compound & symmetry & method & result \\
\hline
CsNaIn2I8 & P-3 & r²SCAN+rVV10 & mean Bader basin volume (Cs) 45.0 Å³; mean Bader basin volume (Na) 9.9 Å³; mean Bader basin volume (In) 21.7 Å³; mean Bader basin volume (I) 52.7 Å³ \\
Cl7 Mn1 Tl3 & #127 & r²SCAN+U+rVV10 & mean Bader basin volume (Tl) 30.6 Å³; mean Bader basin volume (Mn) 8.2 Å³; mean Bader basin volume (Cl) 27.5 Å³ \\